First-principles data

AsP2 (C2/m) was studied in r2SCAN+rVV10, where its calculated band gap equals 0.00 eV.
AuSbS₂ (R3̄m) was studied in PBE, where its calculated band gap equals 0.00 eV.
nonacobalt octasulfide (Fm3̄m) (under biaxial strain of +0.75% in the (001) plane) was studied in PBE, where its calculated band gap equals 0.00 eV. In the lab, unstrained Co9S8 (Fm-3m) shows a band gap of 0 eV (metallic, no gap).
2H-tungsten diselenide was studied in LDA, where its calculated band gap equals 0.85 eV. In the lab, it shows a band gap of 1.2 eV (n-type).